We ran DFT-r2SCAN on MnSiP$_{5}$ (space group P$\bar{1}$, triclinic) and found that its B$_{0}$ is 128 GPa.
When GeOS (space group I212121) is calculated with DFT-HSE06, the computed E$_{g}$ is 3.6 eV.
When antiperovskite Mg$_{3}$PN is calculated with DFT-r2SCAN, the B$_{0}$ is 100 GPa.
When Cs$_{2}$HgCl$_{4}$ (space group P2$_{1}$2$_{1}$2, orthorhombic) is calculated with DD-r2SCANH with spin-orbit coupling, the computed E$_{g}$ is 6.1 eV.
When Li$_{2}$BeGe (space group F$\bar{4}$3m, cubic) (temperature: 300, mass of: Li, mass: 1.0) is calculated with Boltzmann equation in r2SCAN+rVV10, with Li's mass set to 1, the Tr(κ$_{ph}$)/3 at T = 300 K from the phonon Boltzmann equation at the r2SCAN level, with one atomic species assigned a different mass is 13.54 W/m·K, the phonon thermal conductivity κ$_{ph}$ in the highest-κ direction at 300 K, from the Boltzmann equation with r2SCAN and a modified mass for one element is 13.54 W/m·K, the smallest principal component of the lattice thermal conductivity tensor at 300 K from the Boltzmann transport equation with r²SCAN and a modified mass for one element is 13.54 W/m·K, the lattice thermal conductivity anisotropy κ$_{max}$/κ$_{min}$ at 300 K with one element's mass changed (BTE, r2SCAN) is 1.00, the r2SCAN BTE isotope-pure κ$_{ph}$ at T = 300 K, averaged over directions, with one element assigned a different mass is 15.76 W/m·K and the mean fractional linewidth ⟨Γ/ω⟩ at T = 300 K from the phonon BTE (r2SCAN, one element assigned a different mass) is 1.45 %.
When WIrPt (space group Imm2, orthorhombic) (spin-orbit: if heavy) is calculated with Ziman's formula (on r2SCAN's electron-phonon coupling, with PBEsol's spin-orbit correction), the temperature coefficient of the phonon-limited resistivity at 300 K (r2SCAN, with any spin-orbit correction) is 0.354 % per K.
When Mg2HgTe3 (space group P31) is calculated with DFT-HSE06, the computed E$_{g}$ is 2.0 eV.
We ran r2SCAN+rVV10 on CuInSn$_{2}$S$_{4}$ (space group P2$_{1}$/c, monoclinic) (spin polarization neglected) and found that its density is 4.91 g/cm3 and its cohesive energy E$_{c}$ is 3.79 eV per atom.
We ran r2SCAN+rVV10 on the chalcopyrite BeSiAs$_{2}$ (110) surface and found that its ionisation energy is 5.5 eV.
When Fe3Pd (space group Fm-3m) is calculated with DFT-r2SCAN, the B$_{0}$ is 179 GPa.
We ran r2SCAN+D4 on Al4V2O11 (space group P-1) and found that its magnetization M is 0.0 μB/atom.
We ran DD-RSH-CAM with spin-orbit coupling on schiavinatoite (NbBO$_{4}$) and found that its computed E$_{g}$ is 5.0 eV.
When monoclinic YNbO$_{4}$ is calculated with DFT-r2SCAN, the modulus of rigidity is 63 GPa and the modulus of elasticity is 166 GPa.
We ran r2SCANh on Cu$_{3}$GeO$_{4}$ (space group P2/m, monoclinic) (remark: the magnetic order is undecided) and found that its magnetization M is 0.0 μB/atom.
We ran DFT-r2SCAN on CaNiCo$_{2}$O$_{6}$ (space group Cmcm, orthorhombic) and found that its density is 4.70 g/cm3, its ΔE vs. competing phases is -21 meV per atom and its cohesive energy E$_{c}$ is 5.02 eV per atom.
When LaNbO$_{4}$ (space group P2$_{1}$, monoclinic) is calculated with DFT-r2SCAN, the r2SCAN electronic dielectric constant is 4.97.
When InSiPS (space group Pmn2$_{1}$, orthorhombic) is calculated with r2SCAN+rVV10, the V/N is 24 Å^3/atom.
When LaRh2PtB2 (space group Cmmm) is calculated with DFT-r2SCAN, the density is 11.12 g/cm3, the cohesive energy E$_{c}$ is 6.20 eV per atom and the D(E$_{F}$) is 0.247 per eV per atom.
When LiTaSe$_{2}$ (space group R$\bar{3}$m, rhombohedral) (temperature: 300, bands: hse06, carriers: holes, doping: 19) is calculated with AMSET without the carriers' screening of phonons (r2SCAN's bands fitted to HSE06's, with spin-orbit coupling), the Seebeck coefficient calculated with AMSET at 300 K and a hole concentration of 10¹⁹ cm⁻³ is 256 μV K⁻¹, the peak thermoelectric power factor (PF) for holes calculated with AMSET at 300 K is 19.0 μW/(cm K²), the AMSET best-axis power factor S²σ at optimal hole doping at 300 K is 26.8 μW/(cm K²), the p-type power factor anisotropy at 300 K (AMSET, best-axis peak over worst-axis value at the same doping) is 5.0 and the figure of merit zT at 300 K and optimal hole doping, using an assumed value of κ$_{l}$ is 0.33.
We ran DFT-r2SCAN on NbNF (space group I4$_{1}$md, tetragonal) and found that its V/N is 15 Å^3/atom.
When PtTe (space group R$\bar{3}$m, rhombohedral) is calculated with DFT-r2SCAN, the density is 11.28 g/cm3, the ΔE vs. competing phases is -7 meV per atom and the D(E$_{F}$) is 0.46 per eV per atom.
When PbTi$_{2}$SnW$_{2}$O$_{12}$ (space group C2, monoclinic) is calculated with DFT-r2SCAN, the E$_{form}$ is -2.5 eV per atom.
When NaCuO$_{2}$ (space group Pnnm, orthorhombic) (temperature: 300) is calculated with r2SCAN+U, the phonon thermal conductivity κ$_{ph}$ in the direction where it is highest, from the Boltzmann equation with r2SCAN+U at 300 K is 35.79 W/m·K, the directionally averaged isotopically pure lattice thermal conductivity κ$_{lat}$ at 300 K from the Boltzmann transport equation with r²SCAN+U is 15.55 W/m·K, the four-phonon contribution to the total scattering rate of heat-carrying phonons at 300 K (BTE, r2SCAN+U) is 12.8 %, the phonon mean free path at 50% cumulative lattice thermal conductivity at 300 K (BTE, r2SCAN+U) is 18.4 nm, the κ$_{L}$ along a at 300 K (BTE, r2SCAN+U) is 4.83 W/m·K and the r2SCAN+U phonon thermal conductivity in the b direction at 300 K from the Boltzmann transport equation is 5.67 W/m·K.
We ran DFT-r2SCAN on fluorite-type MnF$_{2}$ and found that its E$_{form}$ is -2.9 eV per atom. In experiments on MnF2 (P42/mnm), the formation enthalpy is -190 kcal/mol (298 K).
We ran DFT-HSE06 on Sr$_{3}$(BO$_{3}$)P (space group P6$_{3}$/mmc, hexagonal) and found that its computed lowest direct bandgap is 3.16 eV and its computed fundamental gap including spin–orbit effects is 2.91 eV.
We ran r2SCAN+rVV10 on WBSe3 (space group R-3m) and found that its V/N is 19 Å^3/atom.
We ran DFT-r2SCAN on Ti3ON (space group Imm2) and found that its V/N is 11 Å^3/atom.
When the FeNiSi$_{4}$ (112) surface (space group I4$_{1}$/amd, tetragonal) (spin polarization neglected) is calculated with DFT-r2SCAN, the surface energy σ is 1.6 J m-2.
We ran a learned potential, harmonic, on a structure that the potential relaxed and DFT didn't on NaBiFeNbO$_{6}$ (space group R3, rhombohedral) and found that its lowest zone-center optical phonon frequency (MLIP, imaginary shown as negative) is 95 1/cm, its ω$_{max}$(Γ) (MLIP, no LO-TO splitting) is 834 1/cm, its phonon ω$_{min}$ over cell-doubling q (ML potential, < 0 if imaginary) is 47 1/cm, its frequency of the most unstable phonon mode with a machine-learned interatomic potential (negative, or 0 if all modes are stable) is 0 1/cm, its maximum phonon frequency (machine-learning potential) is 849 1/cm and its first moment of the normalised phonon DOS from a machine-learned potential is 323 1/cm.
We ran DFT-HSE06 on K$_{4}$PbGe$_{3}$ (space group I$\bar{4}$, tetragonal) and found that its computed lowest direct bandgap is 1.42 eV.
When Cu$_{5}$AlTe$_{4}$ (space group I$\bar{4}$2m, tetragonal) is calculated with r2SCAN+rVV10, the V/N is 22 Å^3/atom.
We ran r2SCAN+U on AlMoO$_{3}$ (space group R3c, rhombohedral) (temperature: 300) and found that its four-phonon contribution to the total scattering rate of heat-carrying phonons at 300 K (BTE, r2SCAN+U) is 4.6 % and its phonon mean free path at 50% cumulative lattice thermal conductivity at 300 K (BTE, r2SCAN+U) is 62.8 nm.